Formula	System	Theory	Remark	Barrier along the proposed path, relative to the adsorbed reactant [eV]	Peak energy of the proposed reaction pathway with respect to the gaseous reactant [eV]
MoO2I2* → MoO2I* + I* on Mo(321) precovered with 7.2 CH3/nm²	in-plane cell area 1.11 nm²	r2SCAN+rVV10//rev-vdW-DF2	the same calculation in rev-vdW-DF2 missed its lab check on clean surfaces' barriers; the layer rearranges into a higher form than its reference, and a lower one may exist; the search may have missed a lower arrangement of the layer; no saddle, and the path may rise further	0.60	-3.62
reaction Ni(acac)2* → Ni(acac)* + acac* on Al/Ni-terminated NiAl(110) precovered with 1.8 CH3CH(CH2)CH3 per nm²	1.64 nm² cell, acac: acetylacetonate	optB88-vdW//rev-vdW-DF2	the same calculation in rev-vdW-DF2 missed its lab check on clean surfaces' barriers; the barrier may be far too high, as the top wasn't joined to the reactant; no saddle, as the path falls straight to the products	0.46	-1.93